Calculated properties

| crystal | symmetry | method | bulk modulus [GPa] |
|---|---|---|---|
| C₁₃H₈BrClFNO | P1̄, No. 2 | r²SCAN+rVV10 | 12 |
| ZnGa₂Te₂S₂ | P1, No. 1 | r²SCAN+rVV10 | 44 |
| CsH₃P₂O₇·H₂O | P1̄, No. 2 | r²SCAN | 20 |
| Cs₃Fe₂Cl₉ | P3̄m1, No. 164 | r²SCAN+U+rVV10 | 22 |